According to r2SCAN with HSE06 band edges, chlorine in an interstitial position in CN4Si2 (Aea2) (remark: a lower state may be missing; such peaks were too low in GaN) has a peak emission energy Eem for electron capture at charge 0 (if radiative) of 2.66 eV.
At the ωB97M-V//ωB97X-D3(BJ) level, the removal of one hydrogen atom from an isolated H2SO4 molecule to leave HOSO3 (parent molecule: sulfuric acid) (remark: not checked against measurements) shows a BDE at 0 K of 4.66 eV.
At the optB88-vdW//r2SCAN+rVV10 level, Mo(C6H6)2 adsorbed on a full inhibitor layer of acetic acid (bound by AcOH → C2H3O* + O* + ½ H2; 3.9 per nm²), less one molecule per cell, on clean Mo(110) surface (supercell area of 1.54 nm²) (remark: not checked against measurements; a structure isn't fully relaxed) shows an adsorption energy of the intact molecule, negative when bound of -1.24 eV.
According to B2GP-PLYP-D3(BJ)//ωB97X-D3(BJ), gaseous Ge(iPr)Cl3 (name: trichloro(isopropyl)germane) (remark: not checked against measurements) has a vertical ionization energy of 10.62 eV, an adiabatic ionization potential of 9.75 eV, an AEA of 1.18 eV and a vertical detachment energy (VDE) of the anion of 2.95 eV.
According to transition-state theory on rev-vdW-DF2//r2SCAN+rVV10, the reaction Ru(EtCp)2 → C14H17Ru* + H* (by C-H scission; Ru(EtCp)2 = bis(ethylcyclopentadienyl)ruthenium) at a full inhibitor layer of 1,2,4-triazole (bound by triazole → C2H3N3*; 3.8 per nm²), less one molecule per cell, on bare Ru(0001) (1.57 nm² cell, gas at 10 Pa) (remark: not checked against measurements; assumes that the H is carried off; with estimated vibrations) has a log10 of the net turnover frequency in s⁻¹ at 150 °C, neglecting competing reactions of 4.1, a log10 of the net turnover frequency in s⁻¹ at 250 °C, neglecting competing reactions of 3.4 and a log10 of the net turnover frequency in s⁻¹ at 350 °C, neglecting competing reactions of 2.7.
According to ωB97M-V/SMD//B3LYP-D4, the fifth transition state in the aqueous cleavage of the Si-N bond of Si(NH2)3-NHSiH3 (a cluster model of silicon nitride) by water (helped by NH4⁺) (3 further explicit waters, etchant at 1 mol/L, associative path; at this point: H transfer) has a WBI of the Si–N bond to the leaving group of 0.41, an IAO charge on the central Si atom of 1.72 e and a partial charge on the leaving nitrogen from intrinsic atomic orbital analysis of -0.94 e.
According to r2SCAN+rVV10, RP-phase Sr2TiO4 ((001) film clamped to the lattice of SrVO3, space group I4/mmm, the ideal Ruddlesden-Popper cell's axes a ≤ b) (remark: this method missed its lab check; r2SCAN+rVV10 missed a lab check of how strain shifts anatase's soft mode) has a soft-mode frequency along the a axis of 173 cm^-1, a soft-mode frequency along the b axis of 173 cm^-1, a frequency of the soft mode polarized along c of 220 cm^-1, a soft-mode fraction of the ionic dielectric constant along a of 0.44, a soft-mode fraction of the ionic dielectric tensor component ε_ion,bb of 0.44 and a relative weight of the soft mode in the phonon part of the permittivity (E ∥ c) of 0.32.
At the scalar-relativistic LDA level, an isolated pair of neutral Na and Xe atoms (lowest electronic state found, relative to the separate atoms) (remark: not checked against measurements) shows an interaction potential at an internuclear distance of 0.6 Å of 668.6 eV, an interaction potential at an internuclear distance of 0.7 Å of 417.2 eV, an interaction potential at an internuclear distance of 0.8 Å of 259.4 eV, an interaction potential at an internuclear distance of 0.9 Å of 162.9 eV, an interaction potential at an internuclear distance of 1 Å of 105.4 eV and an interaction potential at an internuclear distance of 1.1 Å of 70.92 eV.
According to r2SCAN-D4/SMD//B3LYP-D4, the attack of HF2⁻(aq) that breaks the Zr–O bond of Zr(OH)3-OSi(OH)3 (a cluster representing zirconium silicate) (3 added explicit waters, c(etchant) = 1 mol/L, via initial addition of the new group to the metal) (remark: this method missed its lab check; the metal has fewer neighbors than in many solids, so may react far more easily than its film; the metal may hold too few waters; ωB97M-V's barriers on metals are below measured ones; forms with a further bridge, which can be much lower, were left out) has a Gibbs free energy barrier at 25 °C (largest rise from the reactants or any preceding minimum) of 48.4 kJ/mol and a log10 of the Eyring rate constant per bond (s⁻¹) at 25 °C and 1 M etchant of 4.3.
At the LC-ωPBE-D3(BJ)/SMD//B3LYP-D4 level, the aqueous oxidation of the Si-H bond of Si(AsH2)(SiH3)(OH)-H (a cluster model of silicon with arsenic) by peracetic acid (3 extra explicit H2O, [etchant] = 1 M, multistep oxidation, not the lowest path found) (remark: this method missed its lab check) shows a Gibbs free energy barrier at 25 °C (largest rise from the reactants or any preceding minimum) of 134.3 kJ/mol.
According to r2SCAN+rVV10, single Ni atom on S-deficient freestanding monolayer 1T-HfS2, with a closest pair of S atoms removed from the top and bottom surfaces (relaxed adsorption geometry) has a Bader effective charge of Ni, positive for electron loss of -0.63 e, a r_min(Ni–S) of 2.23 angstrom and a r_min(Ni–Hf) of 2.50 angstrom.
According to ωB97M-V//ωB97X-D3(BJ), gaseous V(OMe)3 (name: trimethoxovanadium) has an energy of the optimised cation relative to the vertically ionised molecule of -0.92 eV.
According to HSE06 on r2SCAN+rVV10 geometries, layered hexagonal (held flat) Zn0.67Mg0.33O with Be on 16.7% of the cation sites (stress-free, one quasi-random Zn24Mg16Be8O48 cell) (remark: not checked against measurements) has a valence band offset relative to the wurtzite phase (anion-aligned) of 0.25 eV and a conduction-band offset relative to the wurtzite phase, aligned at the anions of 0.05 eV.
According to transition-state theory on HSE06-D3(BJ)//r2SCAN+rVV10, the reaction O-H* + Ru(EtCp)2 → O-Ru(EtCp)* + EtCpH (Ru(EtCp)2 = bis(ethylcyclopentadienyl)ruthenium) at a full inhibitor layer of butylphosphonic acid (bound by BuPO3H2 + OH* → PC4H10O3* + H2O; 3.3 per nm²) on a-HfO2 slab with 6.7 surface OH per nm² (A = 1.19 nm², P = 10 Pa) (remark: not checked against measurements; one patch of a glass that a learned potential made; with estimated vibrations) has a decadic logarithm of the rate coefficient in s⁻¹ for reaction out of the adsorbed state at 250 °C of -25.3.
At the HISS level, a bismuth substitutional on silicon in β-N4Si3 (total magnetic moment 1 μB for q = 0 and 0 μB for q = -1, metastable configuration at q = -1) (remark: one charge is never the lowest (negative U); such values missed their lab check) shows a Franck–Condon shift dFC in charge state 0, from the geometry of charge state -1 of 0.96 eV, a SHR in charge state 0, from the geometry of charge state -1 of 33, an effective phonon energy ħΩ in charge state 0, along the 0/-1 configuration coordinate of 24 meV, a Franck–Condon shift dFC in charge state -1, from the geometry of charge state 0 of 0.94 eV, a SHR in charge state -1, from the geometry of charge state 0 of 29 and an effective phonon energy ħΩ in charge state -1, along the 0/-1 configuration coordinate of 27 meV.
At the GGA-PBEsol level, migration of the manganese interstitial in cassiterite (O2Sn) (path: the lowest for long-range travel along one line, charge +3) (remark: not checked against measurements) shows an E_mig of 0.55 eV and an activation volume for migration (positive when the barrier increases with pressure) of 1.7 Å3.
At the one-shot HSE06 on r2SCAN+rVV10 orbitals and geometries level, a free-standing (100) slab of polar orthorhombic (Pca21) ZrO2 with 6 cation layers (c as the polar axis, adsorbate-free 1×2 supercell of area 51 Å² containing 2 Y_Zr and 1 V_O, dopants in the second cation layer from the surface) (remark: the same calculation in r2SCAN+rVV10 missed its lab check; the doped film is only metastable; the doped film is only metastable with the dopants in the middle) shows a dopant segregation energy E_seg referenced to the film's middle layers (negative when segregation is favoured) of -0.103 eV per Y.
At the PBEsol ΔSCF on r2SCAN+rVV10 geometries level, a C atom (in a molecule with no bond to the surface; bonded to 2 H, N and C; one of 2 alike) of intact adsorbed SiMe3(NEt2) on amorphous SiO2 with 4.1 OH per nm² (coverage 0.69 per nm²) (remark: not checked against measurements; one small patch, and a learned potential made the glass; the surface is metastable, as it has a lower form; at best metastable, as a reacted form is lower) shows a core-level C 1s binding-energy shift (relative to C bonded to 2 H, N and C in gaseous SiMe3(NEt2)) of 0.35 eV.
According to HSE06-D3(BJ)//r2SCAN+rVV10, the reaction Cl* + H* → HCl(g) (recombinative desorption) at neighbouring atoms of two dimers in one row (Si-Cl and Ge-H) on otherwise adsorbate-free Si0.75Ge0.25(001) 2×1 surface, epitaxially strained to Si (−1.0%) (surface supercell of 2.36 nm²) (remark: r2SCAN+rVV10 missed its lab check on barriers; no saddle was found; one random arrangement of the alloy) has a barrier height of 2.10 eV.
According to HSE06-D3(BJ)//r2SCAN+rVV10, the reaction Ni(Me2amd)* + Cl* → Ni vacancy + NiCl(Me2amd)(g) (Me2amd = N,N'-dimethylacetamidinate) at a top Ni atom (originally bonded to 5 Cl) on (10-14) facet of NiCl2 (cell area 1.44 nm²) (remark: not checked against measurements) has an etch product desorption energy of 3.26 eV.
At the HSE06 (relaxed in HSE06) level, amorphous indium gallium oxide (In:Ga = 1:2 in atomic ratio) with interstitial oxygen (at a site where it relaxes in charge state 0 to a peroxide ion, with O–Ga bonds of 1.91 and 1.94 Å on one O and 1.99 and 2.03 Å on the other) (remark: a learned potential made the glass; not checked against measurements, and a related check on crystals missed; one site in one model) shows a (0/-1) defect level below the bottom of the conduction band of 0.61 eV, a (-1/-2) defect level below the bottom of the conduction band of 1.49 eV, a (0/-2) defect level above the top of the valence band of 1.96 eV, a (0/-1) defect level above the top of the valence band of 2.40 eV and a (-1/-2) defect level above the top of the valence band of 1.51 eV.
According to HSE06 on r2SCAN geometries, GaAs (F-43m) with Ge on 3.7% of the As sites (8.1×10²⁰ cm⁻³) (periodic array of neutral dopants, at the undoped r2SCAN lattice, no spin-orbit coupling) (remark: this method missed its lab check) has a theoretical doped-minus-undoped band gap difference using the host-like band edges of -0.121 eV.
At the r²SCAN level, single-layer In2S3 with an α-In2Se3-type structure (at +1% biaxial strain, in a form with sixfold metals and the middle anion moved towards a lower metal, on the polar form's lattice) (remark: not checked against measurements) shows a ΔE_tot w.r.t. the polar polymorph of 45.59 meV per 5-atom cell.
According to r2SCAN with semicore states, an In atom (bonded to 5 O at 2.05 to 2.23 Å) in amorphous InGaZnO4 of low density (5.24 g/cm³) (defect-free, quenched sample 1) (remark: such values missed their lab check, which had only other elements; a learned potential made the glass) has a ¹¹⁵In quadrupolar coupling constant C_Q of 220 MHz.